{"formula": "SnCl2 + Si2Cl6 → Sn(SiCl3)Cl + SiCl4 (silylation, gas phase)", "xc": "transition-state theory with Eckart tunneling on CCSD(T)//ωB97X-D3(BJ)", "remark": "not checked against measurements; its basis overbinds saddles with such heavy atoms, so the barrier is probably too low", "log₁₀ of the rate coefficient in cm³ molecule⁻¹ s⁻¹ at 100 °C in the high-pressure limit": -34.8, "log₁₀ of the rate coefficient in cm³ molecule⁻¹ s⁻¹ at 200 °C in the high-pressure limit": -30.7, "log₁₀ of the rate coefficient in cm³ molecule⁻¹ s⁻¹ at 300 °C in the high-pressure limit": -28.0, "log₁₀ of the rate coefficient in cm³ molecule⁻¹ s⁻¹ at 400 °C in the high-pressure limit": -26.1}
{"formula": "protolytic elimination of HBr from TaBr4Cl + HCl to form TaBr3Cl2 in the gas phase", "xc": "transition-state theory with Eckart tunneling on r²SCAN-D4//ωB97X-D3(BJ)", "remark": "the same calculation in ωB97M-V missed its lab check on rates", "log₁₀ of the rate coefficient in cm³ molecule⁻¹ s⁻¹ at 100 °C in the high-pressure limit": -14.1, "log₁₀ of the rate coefficient in cm³ molecule⁻¹ s⁻¹ at 200 °C in the high-pressure limit": -13.9, "log₁₀ of the rate coefficient in cm³ molecule⁻¹ s⁻¹ at 300 °C in the high-pressure limit": -13.7, "log₁₀ of the rate coefficient in cm³ molecule⁻¹ s⁻¹ at 400 °C in the high-pressure limit": -13.5}
{"formula": "protolytic elimination of HN(CH3)2 from SiH3N(CH3)2 + PH3 to form PH2SiH3 in the gas phase", "xc": "transition-state theory with Eckart tunneling on PBE0-D3(BJ)//ωB97X-D3(BJ)", "remark": "the same calculation in ωB97M-V missed its lab check on rates", "log₁₀ of the rate coefficient in cm³ molecule⁻¹ s⁻¹ at 100 °C in the high-pressure limit": -30.2, "log₁₀ of the rate coefficient in cm³ molecule⁻¹ s⁻¹ at 200 °C in the high-pressure limit": -26.7, "log₁₀ of the rate coefficient in cm³ molecule⁻¹ s⁻¹ at 300 °C in the high-pressure limit": -24.4, "log₁₀ of the rate coefficient in cm³ molecule⁻¹ s⁻¹ at 400 °C in the high-pressure limit": -22.7}
{"formula": "bimolecular gas-phase abstraction step Cl + IrH(PF3)4 → Ir(PF3)4 + HCl", "xc": "transition-state theory with Eckart tunneling on r²SCAN-D4//ωB97X-D3(BJ)", "remark": "not checked against measurements; in ωB97M-V at 300 °C it's limited by collisions, so only an upper bound; overstated, as the saddle lies below the reactants; strong spin-orbit coupling is left out", "log₁₀ of the rate coefficient in cm³ molecule⁻¹ s⁻¹ at 100 °C in the high-pressure limit": -9.4, "log₁₀ of the rate coefficient in cm³ molecule⁻¹ s⁻¹ at 200 °C in the high-pressure limit": -9.4, "log₁₀ of the rate coefficient in cm³ molecule⁻¹ s⁻¹ at 300 °C in the high-pressure limit": -9.3, "log₁₀ of the rate coefficient in cm³ molecule⁻¹ s⁻¹ at 400 °C in the high-pressure limit": -9.3}
{"formula": "protolytic elimination of HI from TaI5 + H2O2 to form Ta(OOH)I4 in the gas phase", "xc": "transition-state theory with Eckart tunneling on ωB97M-V//ωB97X-D3(BJ)", "remark": "this method missed its lab check on rates", "log₁₀ of the rate coefficient in cm³ molecule⁻¹ s⁻¹ at 100 °C in the high-pressure limit": -17.6, "log₁₀ of the rate coefficient in cm³ molecule⁻¹ s⁻¹ at 200 °C in the high-pressure limit": -17.0, "log₁₀ of the rate coefficient in cm³ molecule⁻¹ s⁻¹ at 300 °C in the high-pressure limit": -16.6, "log₁₀ of the rate coefficient in cm³ molecule⁻¹ s⁻¹ at 400 °C in the high-pressure limit": -16.2}
{"formula": "gas-phase abstraction reaction of Ti(CH3)Cl3 with SiH3 to give Ti(CH3)Cl2 and SiH3Cl", "xc": "transition-state theory with Eckart tunneling on ωB97M-V//ωB97X-D3(BJ)", "remark": "not checked against measurements; overstated, as the saddle lies below the reactants", "log₁₀ of the rate coefficient in cm³ molecule⁻¹ s⁻¹ at 100 °C in the high-pressure limit": -13.3, "log₁₀ of the rate coefficient in cm³ molecule⁻¹ s⁻¹ at 200 °C in the high-pressure limit": -13.4, "log₁₀ of the rate coefficient in cm³ molecule⁻¹ s⁻¹ at 300 °C in the high-pressure limit": -13.4, "log₁₀ of the rate coefficient in cm³ molecule⁻¹ s⁻¹ at 400 °C in the high-pressure limit": -13.4}
{"formula": "the gas-phase protolysis In(CH3)3 + (CH3)3CNH2 → In((CH3)3CNH)(CH3)2 + CH4", "xc": "transition-state theory with Eckart tunneling on ωB97M-V//ωB97X-D3(BJ)", "remark": "this method missed its lab check on rates", "log₁₀ of the rate coefficient in cm³ molecule⁻¹ s⁻¹ at 100 °C in the high-pressure limit": -24.3, "log₁₀ of the rate coefficient in cm³ molecule⁻¹ s⁻¹ at 200 °C in the high-pressure limit": -22.6, "log₁₀ of the rate coefficient in cm³ molecule⁻¹ s⁻¹ at 300 °C in the high-pressure limit": -21.4, "log₁₀ of the rate coefficient in cm³ molecule⁻¹ s⁻¹ at 400 °C in the high-pressure limit": -20.5}
{"formula": "exchange reaction Si(CH3)4(g) + GeH4(g) → SiH(CH3)3(g) + GeH3CH3(g)", "xc": "transition-state theory with Eckart tunneling on PW6B95-D3(BJ)//ωB97X-D3(BJ)", "remark": "not checked against measurements", "log₁₀ of the rate coefficient in cm³ molecule⁻¹ s⁻¹ at 100 °C in the high-pressure limit": -59.2, "log₁₀ of the rate coefficient in cm³ molecule⁻¹ s⁻¹ at 200 °C in the high-pressure limit": -49.4, "log₁₀ of the rate coefficient in cm³ molecule⁻¹ s⁻¹ at 300 °C in the high-pressure limit": -43.0, "log₁₀ of the rate coefficient in cm³ molecule⁻¹ s⁻¹ at 400 °C in the high-pressure limit": -38.5}
{"formula": "the gas-phase abstraction Co(EtCp)2 + H → Co(cyclo[C(CHCH3)CHCHCHCH])(EtCp) + H2", "xc": "transition-state theory with Eckart tunneling on PBE0-D3(BJ)//ωB97X-D3(BJ)", "remark": "not checked against measurements", "log₁₀ of the rate coefficient in cm³ molecule⁻¹ s⁻¹ at 100 °C in the high-pressure limit": -11.0, "log₁₀ of the rate coefficient in cm³ molecule⁻¹ s⁻¹ at 200 °C in the high-pressure limit": -10.9, "log₁₀ of the rate coefficient in cm³ molecule⁻¹ s⁻¹ at 300 °C in the high-pressure limit": -10.8, "log₁₀ of the rate coefficient in cm³ molecule⁻¹ s⁻¹ at 400 °C in the high-pressure limit": -10.7}
{"formula": "the gas-phase reaction Mo(cyclo[CH2CHCHCHCHCHCH])(CO)2 + Si(OH)(OSiH3)3 → MoH(OSi(OSiH3)3)(cyclo[CH2CHCHCHCHCHCH])(CO)2", "case": "second reactant: a molecular model of a lone silanol; surface modeled: silica", "xc": "transition-state theory with Eckart tunneling on r²SCAN-D4//ωB97X-D3(BJ)", "remark": "not checked against measurements; overstated, as the saddle lies below the reactants", "log₁₀ of the rate coefficient in cm³ molecule⁻¹ s⁻¹ at 100 °C in the high-pressure limit": -13.5, "log₁₀ of the rate coefficient in cm³ molecule⁻¹ s⁻¹ at 200 °C in the high-pressure limit": -14.2, "log₁₀ of the rate coefficient in cm³ molecule⁻¹ s⁻¹ at 300 °C in the high-pressure limit": -14.7, "log₁₀ of the rate coefficient in cm³ molecule⁻¹ s⁻¹ at 400 °C in the high-pressure limit": -15.0}
{"formula": "the gas-phase protolysis MoHCl4 + H2 → MoH2Cl3 + HCl", "xc": "transition-state theory with Eckart tunneling on r²SCAN-D4//ωB97X-D3(BJ)", "remark": "the same calculation in ωB97M-V missed its lab check on rates; a lower saddle may exist", "log₁₀ of the rate coefficient in cm³ molecule⁻¹ s⁻¹ at 100 °C in the high-pressure limit": -24.5, "log₁₀ of the rate coefficient in cm³ molecule⁻¹ s⁻¹ at 200 °C in the high-pressure limit": -21.8, "log₁₀ of the rate coefficient in cm³ molecule⁻¹ s⁻¹ at 300 °C in the high-pressure limit": -20.1, "log₁₀ of the rate coefficient in cm³ molecule⁻¹ s⁻¹ at 400 °C in the high-pressure limit": -18.9}
{"formula": "exchange reaction HfI4(g) + SiCl4(g) → HfClI3(g) + SiCl3I(g)", "xc": "transition-state theory with Eckart tunneling on ωB97M-V//ωB97X-D3(BJ)", "remark": "not checked against measurements", "log₁₀ of the rate coefficient in cm³ molecule⁻¹ s⁻¹ at 100 °C in the high-pressure limit": -29.7, "log₁₀ of the rate coefficient in cm³ molecule⁻¹ s⁻¹ at 200 °C in the high-pressure limit": -26.6, "log₁₀ of the rate coefficient in cm³ molecule⁻¹ s⁻¹ at 300 °C in the high-pressure limit": -24.4, "log₁₀ of the rate coefficient in cm³ molecule⁻¹ s⁻¹ at 400 °C in the high-pressure limit": -22.9}
{"formula": "protolytic elimination of CH4 from In(CH3)2(OH) + H2O to form In(CH3)(OH)2 in the gas phase", "xc": "transition-state theory with Eckart tunneling on ωB97M-V//ωB97X-D3(BJ)", "remark": "this method missed its lab check on rates", "log₁₀ of the rate coefficient in cm³ molecule⁻¹ s⁻¹ at 100 °C in the high-pressure limit": -21.7, "log₁₀ of the rate coefficient in cm³ molecule⁻¹ s⁻¹ at 200 °C in the high-pressure limit": -20.1, "log₁₀ of the rate coefficient in cm³ molecule⁻¹ s⁻¹ at 300 °C in the high-pressure limit": -18.9, "log₁₀ of the rate coefficient in cm³ molecule⁻¹ s⁻¹ at 400 °C in the high-pressure limit": -18.1}
{"formula": "gas-phase oxygen transfer Rh(hfac)(CO) + N2O → RhO(hfac)(CO) + N2", "case": "hfac: hexafluoroacetylacetonate", "xc": "transition-state theory with Eckart tunneling on r²SCAN-D4//ωB97X-D3(BJ)", "remark": "the same calculation in ωB97M-V missed its lab check on rates; needs a change of spin, so may be far slower; a far lower saddle may exist", "log10 of the HPL rate coefficient (cm³ molecule⁻¹ s⁻¹) on the singlet PES at 100 °C": -16.9, "log10 of the HPL rate coefficient (cm³ molecule⁻¹ s⁻¹) on the singlet PES at 200 °C": -16.1, "log10 of the HPL rate coefficient (cm³ molecule⁻¹ s⁻¹) on the singlet PES at 300 °C": -15.6, "log10 of the HPL rate coefficient (cm³ molecule⁻¹ s⁻¹) on the singlet PES at 400 °C": -15.2}
{"formula": "gas-phase abstraction Mo((CH3)3CN)2Cl2 + SiCl3 → Mo((CH3)3CN)2Cl + SiCl4", "xc": "transition-state theory with Eckart tunneling on r²SCAN-D4//ωB97X-D3(BJ)", "remark": "not checked against measurements; overstated, as the saddle lies below the reactants", "log₁₀ of the rate coefficient in cm³ molecule⁻¹ s⁻¹ at 100 °C in the high-pressure limit": -16.7, "log₁₀ of the rate coefficient in cm³ molecule⁻¹ s⁻¹ at 200 °C in the high-pressure limit": -16.6, "log₁₀ of the rate coefficient in cm³ molecule⁻¹ s⁻¹ at 300 °C in the high-pressure limit": -16.4, "log₁₀ of the rate coefficient in cm³ molecule⁻¹ s⁻¹ at 400 °C in the high-pressure limit": -16.3}
{"formula": "exchange reaction MoO2F2(g) + SiCl4(g) → MoO2ClF(g) + SiCl3F(g)", "xc": "transition-state theory with Eckart tunneling on r²SCAN-D4//ωB97X-D3(BJ)", "remark": "not checked against measurements", "log₁₀ of the rate coefficient in cm³ molecule⁻¹ s⁻¹ at 100 °C in the high-pressure limit": -23.8, "log₁₀ of the rate coefficient in cm³ molecule⁻¹ s⁻¹ at 200 °C in the high-pressure limit": -21.9, "log₁₀ of the rate coefficient in cm³ molecule⁻¹ s⁻¹ at 300 °C in the high-pressure limit": -20.7, "log₁₀ of the rate coefficient in cm³ molecule⁻¹ s⁻¹ at 400 °C in the high-pressure limit": -19.8}
{"formula": "exchange reaction SiBr4(g) + SiH2Cl2(g) → SiHBr3(g) + SiHBrCl2(g)", "xc": "transition-state theory with Eckart tunneling on CCSD(T)//ωB97X-D3(BJ)", "remark": "not checked against measurements; its basis overbinds saddles with such heavy atoms, so the barrier is probably too low", "log₁₀ of the rate coefficient in cm³ molecule⁻¹ s⁻¹ at 100 °C in the high-pressure limit": -41.1, "log₁₀ of the rate coefficient in cm³ molecule⁻¹ s⁻¹ at 200 °C in the high-pressure limit": -35.6, "log₁₀ of the rate coefficient in cm³ molecule⁻¹ s⁻¹ at 300 °C in the high-pressure limit": -31.9, "log₁₀ of the rate coefficient in cm³ molecule⁻¹ s⁻¹ at 400 °C in the high-pressure limit": -29.4}
{"formula": "bimolecular gas-phase abstraction step O + SiCl(CH3)3 → SiCl(CH2)(CH3)2 + OH", "xc": "transition-state theory with Eckart tunneling on PBE0-D3(BJ)//ωB97X-D3(BJ)", "log₁₀ of the rate coefficient in cm³ molecule⁻¹ s⁻¹ at 100 °C in the high-pressure limit": -12.2, "log₁₀ of the rate coefficient in cm³ molecule⁻¹ s⁻¹ at 200 °C in the high-pressure limit": -12.1, "log₁₀ of the rate coefficient in cm³ molecule⁻¹ s⁻¹ at 300 °C in the high-pressure limit": -12.0, "log₁₀ of the rate coefficient in cm³ molecule⁻¹ s⁻¹ at 400 °C in the high-pressure limit": -11.9}
{"formula": "the gas-phase ligand exchange Ta(CH3)3Cl2 + SiH3N(CH3)2 → Ta(N(CH3)2)(CH3)3Cl + SiH3Cl", "xc": "transition-state theory with Eckart tunneling on r²SCAN-D4//ωB97X-D3(BJ)", "remark": "not checked against measurements", "log₁₀ of the rate coefficient in cm³ molecule⁻¹ s⁻¹ at 100 °C in the high-pressure limit": -28.0, "log₁₀ of the rate coefficient in cm³ molecule⁻¹ s⁻¹ at 200 °C in the high-pressure limit": -25.5, "log₁₀ of the rate coefficient in cm³ molecule⁻¹ s⁻¹ at 300 °C in the high-pressure limit": -23.9, "log₁₀ of the rate coefficient in cm³ molecule⁻¹ s⁻¹ at 400 °C in the high-pressure limit": -22.7}
{"formula": "the gas-phase reaction Hf(CH3)2Cp2 + SiCl(OSiH3)3 → Hf(CH3)2CpCl + Si(OSiH3)3(cyclo[CHCHCHCHCH])", "case": "second reactant: a molecular model of a chloride; surface modeled: silica", "xc": "transition-state theory with Eckart tunneling on PBE0-D3(BJ)//ωB97X-D3(BJ)", "remark": "not checked against measurements", "log₁₀ of the rate coefficient in cm³ molecule⁻¹ s⁻¹ at 100 °C in the high-pressure limit": -38.2, "log₁₀ of the rate coefficient in cm³ molecule⁻¹ s⁻¹ at 200 °C in the high-pressure limit": -33.8, "log₁₀ of the rate coefficient in cm³ molecule⁻¹ s⁻¹ at 300 °C in the high-pressure limit": -30.9, "log₁₀ of the rate coefficient in cm³ molecule⁻¹ s⁻¹ at 400 °C in the high-pressure limit": -28.8}
{"formula": "the gas-phase protolysis MoBr4 + CH3CH(CH3)OH → Mo(CH3CH(CH3)O)Br3 + HBr", "xc": "transition-state theory with Eckart tunneling on PW6B95-D3(BJ)//ωB97X-D3(BJ)", "remark": "the same calculation in ωB97M-V missed its lab check on rates", "log₁₀ of the rate coefficient in cm³ molecule⁻¹ s⁻¹ at 100 °C in the high-pressure limit": -15.9, "log₁₀ of the rate coefficient in cm³ molecule⁻¹ s⁻¹ at 200 °C in the high-pressure limit": -15.7, "log₁₀ of the rate coefficient in cm³ molecule⁻¹ s⁻¹ at 300 °C in the high-pressure limit": -15.5, "log₁₀ of the rate coefficient in cm³ molecule⁻¹ s⁻¹ at 400 °C in the high-pressure limit": -15.3}
{"formula": "the gas-phase oxidative addition Co(CO)2(NO) + HBr → CoHBr(CO)2(NO)", "xc": "transition-state theory with Eckart tunneling on r²SCAN-D4//ωB97X-D3(BJ)", "remark": "the same calculation in ωB97M-V missed its lab check on rates; spin-contaminated; overstated, as the saddle lies below the reactants; may be far slower at low pressure", "log₁₀ of the rate coefficient in cm³ molecule⁻¹ s⁻¹ at 100 °C in the high-pressure limit": -9.5, "log₁₀ of the rate coefficient in cm³ molecule⁻¹ s⁻¹ at 200 °C in the high-pressure limit": -9.5, "log₁₀ of the rate coefficient in cm³ molecule⁻¹ s⁻¹ at 300 °C in the high-pressure limit": -9.6, "log₁₀ of the rate coefficient in cm³ molecule⁻¹ s⁻¹ at 400 °C in the high-pressure limit": -9.9}
{"formula": "gas-phase oxidative addition RhCp(CO) + H2S → RhHCp(SH)(CO)", "xc": "transition-state theory with Eckart tunneling on CCSD(T)//ωB97X-D3(BJ)", "remark": "the same calculation in ωB97M-V missed its lab check on rates; in ωB97M-V at 300 °C it's limited by collisions, so only an upper bound; overstated, as the saddle lies below the reactants; may be far slower at low pressure; its basis overbinds saddles with such heavy atoms, so the barrier is probably too low", "log₁₀ of the rate coefficient in cm³ molecule⁻¹ s⁻¹ at 100 °C in the high-pressure limit": -9.4, "log₁₀ of the rate coefficient in cm³ molecule⁻¹ s⁻¹ at 200 °C in the high-pressure limit": -9.3, "log₁₀ of the rate coefficient in cm³ molecule⁻¹ s⁻¹ at 300 °C in the high-pressure limit": -9.3, "log₁₀ of the rate coefficient in cm³ molecule⁻¹ s⁻¹ at 400 °C in the high-pressure limit": -9.3}
{"formula": "gas-phase abstraction by O from Cu(N,N'-dimethylacetamidinate), giving Cu(CH3NC(CH3)NCH2) + OH", "case": "Me-amd: N,N'-dimethylacetamidinate", "xc": "transition-state theory with Eckart tunneling on PBE0-D3(BJ)//ωB97X-D3(BJ)", "remark": "not checked against measurements; in ωB97M-V at 300 °C it's limited by collisions, so only an upper bound; overstated, as the saddle lies below the reactants; the pair may be trapped as a complex", "log₁₀ of the rate coefficient in cm³ molecule⁻¹ s⁻¹ at 100 °C in the high-pressure limit": -9.2, "log₁₀ of the rate coefficient in cm³ molecule⁻¹ s⁻¹ at 200 °C in the high-pressure limit": -9.2, "log₁₀ of the rate coefficient in cm³ molecule⁻¹ s⁻¹ at 300 °C in the high-pressure limit": -9.1, "log₁₀ of the rate coefficient in cm³ molecule⁻¹ s⁻¹ at 400 °C in the high-pressure limit": -9.1}